{"compound": "reaction 3 [Al(N(CH3)2)3]2(g) + Ru(CO)4(g) → RuAl6(s) + 9 HN(CH3)2(g) + 9 CH3NCH2(g) + 4 CO(g)", "method": "ωB97M(2) with measured sublimation enthalpies and rev-vdW-DF2's formation energy of the solid", "remark": "the same calculation in ωB97M-V missed its lab check", "Δ_rH(298 K) [eV]": 20.45}
{"compound": "α-cristobalite SiO2(101) surface with 4.9 single silanol groups per nm²", "system": "band of the scissor of CH2 bonded to two C (one mode per cell) at the reacting site after the step O-H* + Ru(EtCp)(dmpd) → O-Ru(EtCp)* + Hdmpd (dmpd = 2,4-dimethylpentadienyl), in-plane cell area of 1.6 nm²", "method": "DFT-PBEsol", "remark": "not checked against measurements; the product may have lower forms", "IR band intensity per simulation cell (electric field along the surface normal) [km/mol]": 2.0}
{"compound": "layered hexagonal (held flat) GaN with In on 33.3% of the cation sites", "system": "clamped to the wurtzite phase's (0001) plane at +2% biaxial strain, one quasi-random Ga32In16N48 cell", "method": "HSE06 on r²SCAN+rVV10 geometries", "remark": "not checked against measurements", "highest occupied level with respect to that of the wurtzite film, using the anions for alignment [eV]": 0.04, "lowest unoccupied eigenvalue with the wurtzite film's set to zero (anion alignment) [eV]": 0.24}
{"compound": "hydroxylated (-111) surface of monoclinic ZrO2, with 4.5 bridging OH groups per nm²", "system": "MoO2Cl2 adsorbed on a full inhibitor layer of acetic acid (bound by AcOH + OH* → C2H3O2* + H2O; 4.5 per nm²), at a gas pressure of 10 Pa, in a 1.33 nm² simulation cell", "method": "transition-state theory on HSE06-D3(BJ)//r²SCAN+rVV10", "remark": "not checked against measurements; with estimated vibrations", "lg θ_eq for molecular adsorption at 400 °C, with no reactions considered": -0.3}
{"compound": "amorphous Si2N2O with 1.7 NH2, 3.4 OH and 3.4 NH per nm²", "system": "reaction aniline → NHPh* + H* (by N-H scission, opening one of the surface's Si-N bonds), 1.18 nm² cell, gas at 10 Pa", "method": "transition-state theory on ωB97M-V//r²SCAN+rVV10", "remark": "r2SCAN+rVV10 missed its lab check on sticking probabilities; its edge-sharing tetrahedra may be unusually reactive; one patch of a glass that a learned potential made; the product can fall back, so it assumes a further step that takes 1 s; the slab has a lower form; with estimated vibrations", "log10 of the site-normalized net reaction rate in s⁻¹ at 150 °C, with competing channels neglected": -12.7, "log10 of the site-normalized net reaction rate in s⁻¹ at 250 °C, with competing channels neglected": -10.5, "log10 of the site-normalized net reaction rate in s⁻¹ at 350 °C, with competing channels neglected": -9.0, "log10 of the site-normalized net reaction rate in s⁻¹ at 450 °C, with competing channels neglected": -8.3}
{"compound": "Sn(NMe2)4 adsorbed on bare RuAl(110)", "system": "coverage 1.00 per nm², intact", "method": "r²SCAN+rVV10", "remark": "this method missed its lab check; partly dissociated, with a bond stretched by over 18%; at best metastable, as a reacted form is lower in r2SCAN+rVV10", "adsorption energy, negative when adsorption is favourable [eV]": -3.42}
{"compound": "reduced-density amorphous InGaZnO4 (ρ = 5.24 g cm⁻³)", "system": "Ga atom (with a share of the trapped electrons; neighbours O at 1.81 and 1.94 Å; H at 1.82 Å; nearest metal In at 2.61 Å; 1.72 Å from the defect) at an O vacancy holding one H (charge -1; as H on metal; the missing O was bonded to 2 Ga and 1 Zn; nearest metals Ga at 1.7 Å, Ga at 1.8 Å, Zn at 3.1 Å, Zn at 3.3 Å and In at 3.4 Å)", "method": "DFT-r2SCAN", "remark": "not checked against measurements; a learned potential made the glass; metals trap two of the electrons, and in HSE06 such forms are almost never as stable as charge +1; without the cell's charged background, about 0.2 eV higher per unit of positive charge; with the core hole its sign may differ", "initial-state Ga 1s core-level binding energy shift relative to the Ga average in the defect-free film [eV]": 0.55, "initial-state contribution to the Ga 1s binding energy shift, referenced to the same atom with no defect present [eV]": 0.95}
{"compound": "neutral aqueous hydrolysis of Ge(OH)3-Cl at the Ge–Cl bond", "system": "alternative associative route rather than the lowest found, in neat water with 3 additional explicit waters", "method": "LC-ωPBE-D3(BJ)/SMD//B3LYP-D4", "remark": "this method missed its lab check", "effective activation Gibbs energy at 25 °C (maximum rise above the lowest preceding minimum, reactants included) [kJ/mol]": 31.1}
{"compound": "gas-phase reaction SnCl2 + H2O → SnCl(OH) + HCl", "method": "r²SCAN-D4//ωB97M-V", "remark": "not checked against measurements; the saddle lies below the separated products; the barrier from the reactants' complex may be much higher", "one-step barrier height in enthalpy at 298 K with respect to the free reactants [kJ/mol]": 15.3}
{"compound": "gaseous CH2ClBr", "system": "name: bromochloromethane", "method": "PBE0-D3(BJ)//ωB97X-D3(BJ)", "vertical IP [eV]": 10.53, "ionization energy (adiabatic) [eV]": 10.32}
{"compound": "non-polar orthorhombic (Pbcn) HfO2 with Ce on 6.25% of the cation sites, with the dopants filling adjacent cation planes in turn, normal to the polar phase's c axis", "system": "Hf30Ce2O64 periodic cell, no epitaxial constraint, relaxed lattice", "method": "r²SCAN+rVV10", "remark": "not checked against measurements", "energy relative to the polar o-phase (Pca2_1) [meV per formula unit]": 64.3}
{"compound": "reaction Ni(EtCp)* → Ni(cyclo[C(CHCH3)CHCHCHCH])* + H* on Si-terminated NiSi2(111)", "method": "r²SCAN+rVV10//rev-vdW-DF2", "remark": "the same calculation in rev-vdW-DF2 missed its lab check", "activation energy (E_a) relative to the adsorbed reactant state [eV]": 0.99}
{"compound": "outward hopping of atomic H at the Nb(110) facet", "system": "areal density 1.6 H atoms/nm², from the strongest binding site no more than 2.15 Å below the surface to the strongest one on it, ignoring tunnelling", "method": "r²SCAN+rVV10 + harmonic transition-state theory on rescaled rev-vdW-DF2 geometries and vibrations", "log₁₀ rate constant (s⁻¹) at 200 °C": 11.3, "log₁₀ rate constant (s⁻¹) at 300 °C": 11.6, "log₁₀ rate constant (s⁻¹) at 400 °C": 11.9}
{"compound": "F-43m InAs host with silicon incorporated at 1.56% of the indium lattice positions (2.8×10²⁰ cm⁻³)", "system": "periodic impurity array (q = 0), undoped r2SCAN+rVV10 latt. params., w/o SOC", "method": "DFT-r2SCAN", "remark": "the same calculation in HSE06 missed its lab check", "band-filling shift of the absorption edge for as many electrons in the rigid bands of the dopant-free host [eV]": 1.291, "Drude effective mass of the dopant-free host with as many conduction electrons, modelled with rigid bands [m₀]": 0.233, "bare plasma energy for the same number of electrons in the rigid bands of the undoped host [eV]": 1.28}
{"compound": "amorphous 2:1:2 indium-gallium-zinc oxide", "system": "In atom (with a share of the trapped electrons; neighbours O at 2.12, 2.17, 2.20 and 2.25 Å; nearest metal In at 2.87 Å; 2.12 Å from the defect) at an O vacancy holding one H (charge -1; as H on metal; the missing O was bonded to 3 In; nearest metals In at 2.1 Å, In at 2.1 Å, In at 2.2 Å, Ga at 3.3 Å and In at 3.3 Å)", "method": "DFT-r2SCAN", "remark": "a learned potential made the glass; metals trap two of the electrons, and in HSE06 such forms are almost never as stable as charge +1", "excess s-electron population in the atomic sphere over that of the same atom in the absence of the defect": 0.07}
{"compound": "Zn adatom on free-standing graphene with a F-passivated six-atom pore (one ring missing), one F on each of the 6 rim atoms", "method": "RPBE on r²SCAN+rVV10 geometries", "remark": "the same calculation in r2SCAN+rVV10 missed its lab check", "transition-state energy for penetration relative to the free atom [eV]": 4.24, "transition-state energy for passing through the sheet, relative to an adatom on the pristine sheet [eV]": 4.14}
{"compound": "N(CH3)2 adlayer on the Si-terminated MoSi2(112) surface (tetragonal phase)", "system": "in-plane cell area 1.24 nm²", "method": "r²SCAN+rVV10//rev-vdW-DF2", "remark": "not checked against measurements; the surface itself rearranges; a forced packing, past saturation", "average formation energy per adsorbate at a coverage of 7.3 nm⁻², relative to gas-phase CH4, NH3 and H2 [eV]": 2.08}
{"compound": "the reaction NH3* + Cl* → NH2* + HCl* on Si-terminated C54-TiSi2(111)", "method": "harmonic transition-state theory on rev-vdW-DF2", "remark": "this method missed its lab check on barriers", "log10 of the forward rate constant in s⁻¹ at 200 °C, per site at unit coverages": 3.5, "log10 of the forward rate constant in s⁻¹ at 300 °C, per site at unit coverages": 5.2, "log10 of the forward rate constant in s⁻¹ at 400 °C, per site at unit coverages": 6.3, "log10 of the backward rate constant in site⁻¹ s⁻¹ at 300 °C and unit coverages": 9.4}
{"compound": "amorphous 4:2:3 indium-gallium-zinc oxide", "system": "O atom (bonded to 3 In and 1 Zn at 2.00 to 2.23 Å), defect-free, melt-quenched sample 5", "method": "HSE06 on r²SCAN geometries", "remark": "such values missed their lab check; a learned potential made the glass; the sign means little, as η is near 1", "NQCC C_Q for ¹⁷O [MHz]": 2.44}
{"compound": "aqueous cleavage of the Ge-Si bond of Ge(OSiH3)3-SiH3 (a cluster model of SiGe under its native oxide) by water", "system": "extra explicit H2O: 3, medium: pure water, mechanism: direct with no adduct", "method": "r²SCAN-D4/SMD//B3LYP-D4", "remark": "this method missed its lab check; the change with temperature is unreliable; ωB97M-V's barriers for Ge and SiGe are far above those from measured etch rates", "per-bond log10 TST rate (rate in s⁻¹) in water alone at T = 80 °C": -13.4, "per-bond log10 TST rate (rate in s⁻¹) in water alone at T = 160 °C": -10.1}
{"compound": "amorphous HfO2 surface with an OH density of 6.7 nm⁻²", "system": "reaction [C5HF6O2]* + Hf(NMe2)4 → NMe2* + [C5HF6O2]Hf(NMe2)3* (Hf(NMe2)4 = tetrakis(dimethylamido)hafnium) at a full inhibitor layer of hexafluoroacetylacetone (enol) (bound by Hhfac + OH* → C5HO2F6* + H2O; 2.5 per nm²), at a gas pressure of 10 Pa, in a 1.19 nm² simulation cell", "method": "transition-state theory on rev-vdW-DF2//r²SCAN+rVV10", "remark": "not checked against measurements; from a constrained structure, not a true saddle; one patch of a glass that a learned potential made; the final products' energy is unknown; with estimated vibrations", "log10 of the site-normalized net reaction rate in s⁻¹ at 150 °C, with competing channels neglected": -45.2, "log10 of the site-normalized net reaction rate in s⁻¹ at 250 °C, with competing channels neglected": -37.8, "log10 of the site-normalized net reaction rate in s⁻¹ at 350 °C, with competing channels neglected": -32.8}
{"compound": "non-crystalline Hf2Si2O5N2", "system": "reaction Si-N + H2O → Si-OH + H-N of one molecule with one Si-N bond, attack at Si bearing 2 O and 2 N, one 1.7 Å bond chosen as representative, leaving N attached to 3 Si with its other bonds 122° and 123° from it", "method": "r²SCAN on r²SCAN+rVV10 geometries", "remark": "barely checked against measurements; a learned potential made the glass; other bonds change too; probably about 0.2 eV too low, to judge by coupled cluster on molecules; the search is unsure in glasses with a metal; the highest of 2 saddles; includes the molecule's move from another atom, where it may react more easily; the attacked bond doesn't fully break; a higher saddle may lie on the way", "activation barrier ΔE‡ referenced to the molecule's most stable precursor state at the bond [eV]": 2.74}
{"compound": "product complex of the gas-phase reaction Mo(N(CH3)2)4 + HOSiH2OSiH2OH → Mo(OSiH2OSiH2OH)(N(CH3)2)3 + HN(CH3)2", "system": "singlet; second reactant: a molecular model of a pair of neighbouring silanols; surface modeled: silica", "method": "ωB97M-V//ωB97X-D3(BJ)", "remark": "not checked against measurements", "H(298 K) − ΣH(free reactants, 298 K) [kJ/mol]": -102.8}
{"compound": "the aqueous cleavage of the Ti-N bond of Ti(OH)3-NHTi(OH)3 (a cluster model of the oxidised surface of a nitride of Ti) by F⁻", "system": "3 further explicit waters, etchant at 1 mol/L, a path on which the metal first binds the new group", "method": "ωB97M-V/SMD//B3LYP-D4", "remark": "this method missed its lab check; the metal has fewer neighbors than in many solids, so may react far more easily than its film; the metal may hold too few waters; ωB97M-V's barriers on metals are below measured ones; forms with a further bridge, which can be much lower, were left out", "effective activation Gibbs energy at 25 °C (maximum rise above the lowest preceding minimum, reactants included) [kJ/mol]": 19.7, "log₁₀(k_TST/s⁻¹) per bond (25 °C, [etchant] = 1 M)": 9.3}
{"compound": "EtCp/Rh(211)", "system": "in-plane cell area 1.78 nm²", "method": "r²SCAN+rVV10//rev-vdW-DF2", "remark": "not checked against measurements; the slab's lower magnetic state isn't used", "mean reaction energy per adsorbate for forming the adlayer from CH4(g) and H2(g), at 0.6 nm⁻² [eV]": 5.00, "mean reaction energy per adsorbate for forming the adlayer from CH4(g) and H2(g), at 1.1 nm⁻² [eV]": 5.03, "mean reaction energy per adsorbate for forming the adlayer from CH4(g) and H2(g), at 1.7 nm⁻² [eV]": 5.10, "mean reaction energy per adsorbate for forming the adlayer from CH4(g) and H2(g), at 2.2 nm⁻² [eV]": 5.17, "mean reaction energy per adsorbate for forming the adlayer from CH4(g) and H2(g), at 2.8 nm⁻² [eV]": 5.55, "mean reaction energy per adsorbate for forming the adlayer from CH4(g) and H2(g), at 3.4 nm⁻² [eV]": 5.96}
{"compound": "amorphous In-Ga-Zn oxide (In:Ga:Zn = 2:1:1)", "system": "In atom (bonded to 5 O at 2.06 to 2.33 Å), defect-free, quenched sample 1", "method": "LAK on r²SCAN geometries", "remark": "such values missed their lab check, which had only other elements; a learned potential made the glass", "¹¹⁵In NMR quadrupolar coupling parameter C_Q [MHz]": -296}
{"compound": "gas-phase ion-pair formation e⁻ + AlMe2(SiCl3) → AlMe2⁺ + SiCl3⁻ + e⁻", "method": "CCSD(T)//ωB97X-D3(BJ)", "remark": "not checked against measurements", "0 K thermochemical threshold energy [eV]": 6.50}
{"compound": "HBr at the OH-terminated 4H-SiC(0001) surface, one OH per topmost Si", "system": "coverage 1.02 × 10¹⁴ cm⁻², molecular state", "method": "HSE06-D3//r²SCAN+rVV10", "remark": "not checked against measurements; an idealized termination", "adsorption energy, negative when adsorption is favourable [eV]": -0.32}
{"compound": "Mo(CO)6 adsorbed on Mo/N-terminated β-Mo2N(001)", "method": "rev-vdW-DF2", "remark": "this method missed its lab check on binding energies", "harmonic free energy of adsorption at 10 Pa and 200 °C [eV]": -2.02, "harmonic free energy of adsorption at 10 Pa and 300 °C [eV]": -1.70, "harmonic free energy of adsorption at 10 Pa and 400 °C [eV]": -1.38}
{"compound": "amorphous 1:3:2 indium-gallium-zinc oxide", "system": "In atom (bonded to 4 O; 3.16 Å from the defect) at interstitial H (charge -1; as H on metal; nearest metals Zn at 1.7 Å, Zn at 2.1 Å, Ga at 2.5 Å, In at 3.2 Å and Zn at 3.4 Å)", "method": "LAK on r²SCAN geometries", "remark": "such values missed their lab check, which had only other elements; a learned potential made the glass; usually not the lowest form at this charge", "¹¹⁵In NMR quadrupolar coupling parameter C_Q [MHz]": -297}
{"compound": "amorphous MoO3 with 4.1 OH/nm² (model of the native oxide on Mo)", "system": "MoCl5 adsorbed on a full inhibitor layer of 3-hexyne (bound by hexyne + H* → C6H11*; 2.7 per nm²), less one molecule per cell,, A = 1.46 nm² per cell", "method": "r²SCAN+rVV10", "remark": "one patch of a glass that a learned potential made", "d_min(Cl_molecule–H_surface) [Å]": 2.01, "d_min(Mo_molecule–O_surface) [Å]": 2.11, "precursor Mo height above the top non-hydrogen atom of the undisturbed layer [Å]": -1.2, "sum of the Bader net atomic charges over the adsorbed molecule [e]": -0.08}
{"compound": "tungstenite (tungsten disulfide)", "space_group": "P63/mmc, #194", "system": "interstitial C", "method": "r²SCAN+rVV10 with HSE06 band edges", "remark": "a lower state may be missing", "(-1/0) charge transition level above the VBM [eV]": 0.64, "(-1/0) charge transition level below the CBM [eV]": 0.94, "(-2/-1) charge transition level above the VBM [eV]": 1.17, "(-2/-1) charge transition level below the CBM [eV]": 0.41}